First-principles data

Calculations on Ni substituting for Cu (site 3 of 3) in Ti3Cu4Al (space group Pmm2) (1 in 16) with DFT (PBEsol) yield a substitution energy of -0.42 eV.

With N12, we obtain for Sn_W (11-fold site) in WAl4 (space group No. 8) (1 out of 6) (remark: doubtful: it includes the strain energy of another functional's geometry) a substitution energy of 2.11 eV.

With DFT (r2SCAN), we obtain for Ag substituting for Si in SiC2N4 (space group Pn-3m) (1 in 4) a substitution energy of 7.67 eV.

With hybrid DFT (HSE06), we obtain for As substituting for Co in fluorite-type CoSi2 (space group Fm-3m) (1 in 8) a substitution energy of 2.12 eV.

Calculations on Si_O (6-fold site) in T′-lanthanum copper oxide (1 out of 20) with DFT (PBEsol) (remark: doubtful: the cell's symmetry or starting geometry may have kept it from a lower structure) yield a substitution energy of 3.18 eV.

Calculations on Be_Ni (14-fold site) in Ti3Ni4 (space group No. 148) (1 out of 16) with hybrid DFT (HSE06) (remark: doubtful: it includes the strain energy of another functional's geometry) yield a substitution energy of 0.24 eV.

Calculations on Pd substituting for Ge in A15 V3Ge (space group Pm-3n) (1 in 8) with hybrid DFT (HSE06) yield a substitution energy of 1.05 eV.

Calculations on Si substituting for Al in B20 PtAl (space group P213) (1 in 16) with DFT (PBEsol) yield a substitution energy of 0.72 eV.

Calculations on Bi_Ta in orthorhombic lanthanum orthotantalate (1 out of 4) with hybrid DFT (HSE06) (remark: doubtful: two programs disagree under PBEsol) yield a substitution energy of 8.56 eV.

Calculations on Cl substituting for F (site 4 of 6) in BaBi2F12 (space group P-1) (1 in 24) with r2SCAN+D3(BJ)-ATM yield a substitution energy of 1.71 eV.

With hybrid DFT (HSE06), we obtain for P_Te (site 5 of 5) in ordered ZnSe0.375Te0.625 (space group No. 156) (1 out of 15) (remark: doubtful: it includes the strain energy of another functional's geometry) a substitution energy of 1.62 eV.

With AM05, we obtain for Se substituting for As in Ga2AsSb (space group I-42d) (1 in 8) (remark: doubtful: it includes the strain energy of another functional's geometry) a substitution energy of 0.20 eV.